According to r²SCAN+rVV10, triclinic C5H11Cl3GaN [P-1] has a Vzz at the N nucleus of -4.15 ×10²¹ V/m², a N-site field-gradient asymmetry parameter of 0.23, a modulus of the nitrogen nuclear quadrupole coupling e²Qq/h of 2.05 MHz, a highest nuclear quadrupole resonance frequency of nitrogen of 1.66 MHz, a Vzz at the Ga nucleus of 1.24 ×10²¹ V/m² and a Ga-site field-gradient asymmetry parameter of 0.54.

At the r²SCAN level, monoclinic CFe2La2Si2 [C2/m] shows a Vzz at the La nucleus of 3.29 ×10²¹ V/m², a La-site field-gradient asymmetry parameter of 0.79, a modulus of the lanthanum nuclear quadrupole coupling e²Qq/h of 16.4 MHz, a highest nuclear quadrupole resonance frequency of lanthanum of 3.27 MHz, a Vzz at the Fe nucleus of -2.92 ×10²¹ V/m² and a Fe-site field-gradient asymmetry parameter of 0.47.

According to r²SCAN+rVV10, TlIn2PaSe4 [P2/m] has a Vzz at the Tl nucleus of -7.15 ×10²¹ V/m² and a Tl-site field-gradient asymmetry parameter of 0.34.

At the r²SCAN level, cubic Cu4NiSc [F-43m] shows a Vzz at the Sc nucleus of 0.00 ×10²¹ V/m², a Vzz at the Ni nucleus of 0.00 ×10²¹ V/m², a Vzz at the Cu nucleus of -2.92 ×10²¹ V/m², a Cu-site field-gradient asymmetry parameter of 0.00, a modulus of the copper nuclear quadrupole coupling e²Qq/h of 15.5 MHz and a highest nuclear quadrupole resonance frequency of copper of 7.77 MHz.